First-principles data

Task: estimate the sX-LDA result for RuPSe(010) [P21/c, monoclinic] (thickness t = 5.9 Å).
Answer: ionization potential (IP) 5.28 eV

Q: What does HISS+SOC give for CsSnFBr2(010) [P21/m, monoclinic] (thickness t = 13.1 Å) (remark: doubtful: the cells may differ in a second way, such as a distortion that only some of them made, so their differences needn't come from the stated change)?
A: The ionization potential (IP) is 6.23 eV.

Task: estimate the HSE06 result for SrHOBr(010) [C2/m, monoclinic] (thickness t = 6.4 Å).
Answer: ionization potential (IP) 6.71 eV

Q: What does TASK give for Na2AgCl3(110) [I4/mmm, tetragonal] (thickness t = 11.1 Å)?
A: The ionization potential (IP) is 5.42 eV.

Q: What does r2SCAN+SOC give for HgZnS2(010) [Pna21, orthorhombic] (thickness t = 4.0 Å)?
A: The ionization potential (IP) is 6.22 eV.

When AgCl (Fm-3m) is measured, the ionisation energy is 6 eV (photoemission threshold).
Task: estimate the PBEsol+D3(BJ) result for a (100)-oriented surface of AgCl (silver(I) chloride) [P42/mnm, tetragonal] (thickness t = 7.1 Å).
Answer: ionization potential (IP) 5.98 eV

Task: estimate the r2SCAN+D3(BJ)-ATM result for Sr3SSe2(11-20) [P-3m1, trigonal] (thickness t = 6.5 Å).
Answer: ionization potential (IP) 3.90 eV

Q: What does HISS give for tetragonal potassium tetrahydroborate(001) (thickness t = 16.3 Å)?
A: The ionization potential (IP) is 8.11 eV.